When HgSc4As4Se in R3m (-1.5% uniaxial strain along [11-20]) is calculated with DFT (r2SCAN), the strain energy per atom is 0.635 meV per atom and the uniaxial tensile stress (negative in compression) is -0.484 GPa.

When RuRhP in F-43m is calculated with PET-OMAD-S (machine-learned potential), the aggregate compressional wave velocity VP is 5.604 km/s, the isotropic aggregate VS is 2.604 km/s and the Debye temperature (elastic) is 364.7 K.

We ran DFT-PBEsol on Ag1 Ga1 Hf4 N2 in P-6m2 and found that its formation energy is -1.1 eV per atom.

When N2 Sc1 Zr1 in P4/mmm (-1.5% uniaxial deformation along [110], cell otherwise fixed) is calculated with HISS, the frequency of the lowest Γ-point optical mode (negative values denote imaginary frequencies) is 256.2 cm^-1.

When C1 Hf1 Si1 Sn1 in P3m1 is calculated with hybrid DFT (HSE06) (remark: without LO-TO splitting), the highest optical phonon frequency at Γ is 878 cm^-1.

We ran DFT-PBEsol on Se1 Sr2 Te1 in R-3m and found that its cell volume per atom is 33 A^3/atom.

When Ca1 Rh2 Si1 Tl1 in I4mm (P = 5 GPa) is calculated with HSE12s, the calculated band-gap energy is 0.0 eV.

When Ag2 Hg1 Pb1 Te4 in I-42m is calculated with DFT (LDA), the formation energy is 0.0 eV per atom.

We ran rev-vdW-DF2 on Cd3 Te4 Zn1 in Amm2 and found that its formation energy is -0.4 eV per atom.

We ran DFT (LDA) on Ag1 S1 Sc1 Se1 in R3m and found that its formation energy is -1.2 eV per atom.

We ran DFT-PBEsol on Au2Sn in Cmc21 and found that its density of states within about 0.2 eV of the Fermi energy is 0.354 states/eV per atom, its orientationally averaged unscreened plasma frequency is 5.953 eV and its ρ0λ averaged over transport directions is 12.73 10⁻¹⁶ Ω m².

When Sr2AsPS6 in R3 is calculated with r²SCAN+D3(BJ), the electron band mass is 0.98 m₀.

We ran DFT-PBEsol on Mg2TaAlB8 in P6/mmm and found that its density of states within about 0.4 eV of the Fermi energy is 0.150 states/eV per atom, its arithmetic mean of the Voigt and Reuss shear moduli is 151.8 GPa, its polycrystalline Young's modulus (Hill) is 360.1 GPa, its stiffness matrix element C11 is 580.5 GPa, its stiffness matrix element C12 is 65.13 GPa and its stiffness matrix element C13 is 23.76 GPa.

When In1 Ir1 Mg1 Zr1 in F-43m (+3% uniaxial deformation along [110], cell otherwise fixed) is calculated with DFT-PBEsol, the frequency of the lowest Γ-point optical mode (negative values denote imaginary frequencies) is 111.1 cm^-1.

We ran vdW-DF2 on Ca3 S4 Sr1 in P4/mmm (+1.5% uniaxial deformation along [110], cell otherwise fixed) and found that its strain energy per atom is 1.926 meV per atom and its uniaxial tensile stress (negative in compression) is 1.514 GPa.

We ran hybrid DFT (HSE06) on Cu1 S2 Y1 in P3m1 and found that its calculated minimum direct energy gap is 3.153 eV.

We ran DFT (r2SCAN) on W3Cu2 in I4/mmm and found that its calculated density is 15.78 g/cm³, its mean distance to the closest neighbouring atom is 2.627 Å, its lattice parameter a is 3.164 Å, its unit-cell edge length c is 14.28 Å and its average distance from the W site to its first coordination shell is 2.816 Å.

When As1 Cl1 Hg3 I2 in Pm is calculated with DFT (r2SCAN), the electron band mass is 0.10 m₀.

When As2 In4 P1 Sb1 in P-42m is calculated with GFN1-xTB (tight binding), the cell volume per atom is 29 A^3/atom.

We ran hybrid DFT (HSE06) on Nb3 Se2 Te4 in P3m1 (P = 4 GPa) and found that its calculated band-gap energy is 0.0 eV.

When Cu4 Hf1 Ir1 in F-43m is calculated with PET-OMat-S (machine-learned potential), the frequency of the lowest Γ-point optical mode (negative values denote imaginary frequencies) is 101.3 cm^-1.

We ran DFT-PBEsol on Ga1 In1 N4 Y2 in R3m and found that its cell volume per atom is 16 A^3/atom.

We ran PET-OMat-S (machine-learned potential) on Re1 Rh2 in Cmcm and found that its cell volume per atom is 14 A^3/atom.

We ran DFT-PBEsol on Al4 As1 P2 Sb1 in Amm2 (ε_biax = +1.5% in the (001) plane, all other strains zero) and found that its strain energy per atom is 5.005 meV per atom and its half-trace of the in-plane stress tensor (compression negative) is 2.297 GPa.

When Rh2 Sc1 Zr1 in P4/mmm is calculated with DFT-PBEsol (remark: without LO-TO splitting), the highest optical phonon frequency at Γ is 272 cm^-1.

We ran PBEsol+D3 on wurtzite CdSe in P63mc and found that its calculated minimum direct energy gap is 0.482 eV. Experiment gives it a band gap of 1.74 eV (300 K).

When TiTaNi2Al4 in Pmm2 (-1% uniaxial strain along [001]) is calculated with optPBE-vdW, the density of states within about 0.2 eV of the Fermi energy is 0.753 states/eV per atom, the strain energy per atom is 0.872 meV per atom and the uniaxial tensile stress (negative in compression) is -1.674 GPa.

We ran DFT-PBEsol on Al1 Cu1 La1 in Imm2 and found that its electrical resistivity at 300 K is 62 μΩ·cm.

We ran DFT (LDA) on Ag3 Co1 in I4/mmm (remark: not the ground state) and found that its cell volume per atom is 15 A^3/atom.

When Cd1 Hg1 S1 Se1 in P3m1 is calculated with AK13 (remark: doubtful), the direction-averaged optical dielectric constant is 6.979 and the mean long-wavelength refractive index is 2.642.

When Ca2Mg2AsS2Cl in Imm2 is calculated with PET-MAD-S 1.6 (machine-learned potential), the formation energy is -1.8 eV per atom.

When cuprous sulfide (Cu2S) in C2/m is calculated with rVV10 (remark: doubtful), the lattice parameter a is 7.218 Å, the lattice parameter b is 3.879 Å, the unit-cell edge length c is 6.633 Å and the mean interatomic distance between copper and its 6 nearest neighbouring atoms is 2.496 Å.